First-principles data

Within r²SCAN ΔSCF on r²SCAN+rVV10 geometries, a surface Cu atom (bonded to 9 Cu, and to N of the adsorbate; 0.2 Å above the adsorbate-free surface's top heavy atom) beside the adsorbed product of the step NMe2* → MeN=CH2* + H* (earlier: NMe2 is adsorbed alone) on Cu(111) (clean surface) (adsorbed at an areal density of 1.14/nm²) (remark: its lab check passed, but had no case like this; the product may have lower forms) is found to have a Cu 2p3/2 binding energy (referenced to the Fermi level, calibrated to one measured line) of 932.54 eV, a Cu 2p3/2 relative binding energy (substrate line set to zero) of -0.26 eV, an initial-state Cu 2p3/2 chemical shift referenced to the substrate signal of -0.18 eV and a final-state term of ΔEB(Cu 2p3/2) relative to the substrate peak of -0.08 eV.